First-principles data

## the gas-phase dissociative electron attachment e⁻ + AlMe(Me-amd) → Al(Me-amd)⁻ + CH3, Me-amd: N,N'-dimethylacetamidinato
CCSD(T)//ωB97X-D3(BJ) results
remark: not checked against measurements
thermochemical threshold energy at 0 K: 2.31 eV

## gaseous SiBr4, name: silicon tetrabromide
ωB97X-D3(BJ) results
Si-Br distance (center to ligand): 2.181 Å
smallest Br-Si-Br angle: 109 degrees
largest Br-Si-Br angle: 110 degrees

## Pca2₁ HfO<sub>2</sub> with 18.8% Y on cation sites, compensated by vacancies on 4.69% of O sites, fully relaxed Hf<sub>26</sub>Y<sub>6</sub>O<sub>61</sub> supercell, one special quasi-random structure
r2SCAN+rVV10 results
remark: the polar phase is strongly distorted
effective coordination number of Y: 7.0
mean bond length of Y: 2.299 Å
effective coordination number of Hf: 6.5
mean bond length of Hf: 2.127 Å
effective coordination number of O: 3.4
mean bond length of O: 2.149 Å

## SiH<sub>3</sub>F adsorbed on the Si-terminated (10-11) surface of hexagonal MoSi<sub>2</sub>
rev-vdW-DF2 results
zero-point energy change on adsorption: 0.02 eV
net Bader charge on the adsorbate: -0.03 e
work function change on adsorption (one adsorbate per 1.07 nm²): 0.34 eV
highest harmonic wavenumber of the adsorbate: 2187 cm-1

## clean (001) surface of C54-type TiSi<sub>2</sub>, MoO2Cl2 adsorbed on a full inhibitor layer of acetylacetone (enol) (bound by Hacac → C5H7O2* + H*; 2.6 per nm²), less one molecule per cell,, cell footprint 1.57 nm²
r2SCAN+rVV10 results
remark: the slab has a lower form
shortest distance from the molecule's Mo to the surface's Si: 2.60 Å
shortest distance from the molecule's Cl to the surface's Ti: 2.37 Å
shortest distance from the molecule's O to the surface's Ti: 1.81 Å
height of the precursor's Mo above the undisturbed layer's top heavy atom: -1.7 Å
net Bader charge of the adsorbed molecule: -1.38 e

## SiCl4 adsorbed on fluorinated monoclinic ZrO2(-111), with 18.0 F per nm², coverage 0.75 per nm², intact
rev-vdW-DF2//r2SCAN+rVV10 results
remark: not checked against measurements; the surface is metastable, as it has a lower form
adsorption energy (negative if bound): -0.35 eV

## α-cristobalite SiO<sub>2</sub>(101) surface with 4.9 single silanol groups per nm², adsorbed product of the step O-MoCl4* + NH3 → O-MoCl3(NH2)* + HCl (earlier: MoCl5 binds at O-H and loses Cl as HCl), θ = 0.61 nm⁻²
r2SCAN on r2SCAN+rVV10 geometries results
remark: the product may have lower forms
shift of the vacuum level by the adsorbate (relative to the adsorbate-free surface): 0.08 eV

## gaseous GaEt2Cl⁻, doublet, anion of: chlorodiethylgallium
ωB97X-D3(BJ) results
Ga-C distance (center to ligand): 2.025 Å
Ga-Cl distance: 2.330 Å
C-Ga-C angle: 114 degrees
C-Ga-Cl angle: 104 degrees

## Zn(CH<sub>2</sub>)(CH<sub>3</sub>) + H<sub>2</sub> abstraction channel of the gas-phase H + Zn(CH<sub>3</sub>)<sub>2</sub> reaction
ωB97X-D3(BJ) results
Hirshfeld charge on the Zn in the first product: 0.46 e
H-H distance (new bond in the second product): 0.76 Å
H-H Mayer bond order (new bond in the second product): 1.00

## amorphous InGaZnO4, O atom (of a hydroxyl; neighbours Zn at 2.04 Å (which has 3 O), Ga at 2.06 Å (5 O), Ga at 2.20 Å (5 O); H at 0.977 Å; 0.98 Å from the defect) at interstitial H (charge -1; as a hydroxyl; nearest metals Ga at 2.2 Å, Zn at 2.4 Å, Ga at 2.4 Å, In at 2.9 Å and Ga at 3.0 Å)
r2SCAN results
remark: not checked against measurements; a learned potential made the glass; metals trap two of the electrons, and in HSE06 such forms are almost never as stable as charge +1; includes a lasting rearrangement of the glass; without the cell's charged background, about 0.2 eV higher per unit of positive charge; with the core hole its sign may differ
initial-state O 1s binding-energy shift (relative to its element's mean in the defect-free film): 0.31 eV
initial-state O 1s binding-energy shift (relative to the same atom without the defect): 0.72 eV

## β-Si<sub>3</sub>N<sub>4</sub> (0001) surface with NH<sub>2</sub> and NH densities of 6.0 and 6.0 nm⁻², respectively, reaction N-SiCl3* + H → N-SiCl2* + HCl (ligand's removal by a hydrogen atom; following N-H* + SiCl4 → N-SiCl3* + HCl; the grafted Si is bonded to one NH of the surface), cell cross-section 1.50 nm² parallel to the surface
r2SCAN+rVV10 results
H-Cl distance at the transition state (a bond that the reaction forms): 1.49 Å
Si-Cl distance at the transition state (a bond that the reaction breaks): 2.39 Å
lower bound on the transition state's imaginary frequency: 300 cm-1

## an isolated pair of neutral B and Ti atoms, lowest electronic state found, spin-unrestricted
scalar-relativistic r2SCAN results
net number of unpaired spins (1.4 Å apart): 1
net number of unpaired spins (1.5 Å apart): 1
net number of unpaired spins (1.6 Å apart): 1

## reactant-side complex (WF<sub>6</sub> + Si(OSiH<sub>3</sub>)<sub>3</sub> → WF<sub>5</sub> + SiF(OSiH<sub>3</sub>)<sub>3</sub>, gas phase), doublet; second reactant: a molecular model of an E′ centre, which is a threefold Si with an unpaired electron; surface modeled: silica
ωB97X-D3(BJ) results
W-F distance (bond that the reaction breaks): 1.84 Å
W-F Mayer bond order (bond that the reaction breaks): 1.04
Si-F distance (bond that the reaction forms): 3.32 Å
Si-F Mayer bond order (bond that the reaction forms): 0.00

## pristine Ru(0001), reaction HfCl4 → HfCl3* + Cl* at a full inhibitor layer of acetylacetone (enol) (bound by Hacac → C5H7O2* + ½ H2; 2.5 per nm²), less one molecule per cell,, cell footprint 1.57 nm²
optB88-vdW//r2SCAN+rVV10 results
remark: not checked against measurements
transition-state energy (relative to the separated reactants): -1.35 eV
shift of the transition-state energy by the inhibitor (inhibited less uninhibited surface, each at its best site): 0.90 eV
reaction energy (from the separated reactants to the adsorbed products): -2.05 eV

## OSG (SiCOH) with a Si-CH<sub>2</sub>-Si to Si-O-Si ratio of 1:3 (Si<sub>32</sub>C<sub>16</sub>O<sub>48</sub>H<sub>32</sub> cell), reaction Si-C + NH3 → Si-NH2 + H-C of one molecule with one Si-C bond, one reaction site chosen for a low transition state (1.86 Å bond, attacked Si with 2 O and 2 C nearest neighbors, leaving C with 2 H and 2 Si at 105°, 106° and 126° to the bond), evaluated in the pre-reaction complex
r2SCAN+rVV10 results
remark: the glass is a bond-switching model
Bader charge of the attacked Si: 3.04 e
Bader charge of the leaving C: -1.48 e
Bader charge of the molecule's N: -1.18 e
Bader charge of the transferred H: 0.39 e

## clean (111) surface of Cu<sub>2</sub>O, Cl atom (in Cl3Hf; bonded to Hf) of the adsorbed product of the step HfCl4 → HfCl3* + Cl*, θ = 0.81 nm⁻²
r2SCAN on r2SCAN+rVV10 geometries results
remark: another termination may be more stable; the surface is metastable, as it has a lower form; the product may have lower forms; less sure, as electrons probably drifted into a level that the hole pulls down
Bader charge of Cl (with the core hole, counting its charge): 0.09 e
adsorbate's gain of Bader electrons with the core hole (which overstates the charge transfer): 0.37